- YTe [P63/mmc]: DFT-PBE density 6.06 g/cm3, cohesive energy 4.64 eV/atom, total density of states (TDOS) at EF 0.76 per eV per atom
- Li3Sr5Ag [#107]: DFT-PBE density 2.77 g/cm3, energy relative to competing phases 37 meV atom⁻¹, cohesive energy 1.76 eV/atom, total density of states (TDOS) at EF 1.05 per eV per atom
- SmPt2O4 [#88]: DFT-PBE density 11.23 g/cm3, energy relative to competing phases 10 meV atom⁻¹, total density of states (TDOS) at EF 0.45 per eV per atom
- SnGeSe2 [P21/m]: DFT (r2SCAN) density 5.44 g/cm3, energy relative to competing phases 33 meV atom⁻¹, cohesive energy 3.35 eV/atom
- TiNbC2 [#141]: DFT (r2SCAN) density 6.39 g/cm3, energy relative to competing phases -7 meV atom⁻¹, cohesive energy 7.43 eV/atom, total density of states (TDOS) at EF 0.26 per eV per atom
- K2V2Br5F [#31]: DFT (r2SCAN) density 3.55 g/cm3, energy relative to competing phases 37 meV atom⁻¹, cohesive energy 3.66 eV/atom
- K6MgSi8 [#205]: DFT (r2SCAN) density 1.59 g/cm3, energy relative to competing phases 30 meV atom⁻¹, cohesive energy 3.05 eV/atom
- Pd2OCl2 [#141]: DFT-PBE density 4.77 g/cm3, energy relative to competing phases 35 meV atom⁻¹, cohesive energy 3.15 eV/atom
- tetragonal Ni3P: DFT (r2SCAN) density 8.08 g/cm3, energy relative to competing phases -16 meV atom⁻¹, cohesive energy 4.77 eV/atom, total density of states (TDOS) at EF 0.53 per eV per atom [lab value: density 7.7 g/cm³ (Fe3P type, 298 K)]
- SrHgTe2 [R-3m]: r2SCAN+rVV10 density 6.90 g/cm3, energy relative to competing phases 199 meV atom⁻¹, cohesive energy 2.82 eV/atom
- LiMnGa2O5 [#12]: r2SCAN+U density 5.08 g/cm3, energy relative to competing phases 38 meV atom⁻¹
- NaLaHgF6 [#143]: r2SCAN+rVV10 density 6.64 g/cm3, energy relative to competing phases 0 meV atom⁻¹, cohesive energy 4.51 eV/atom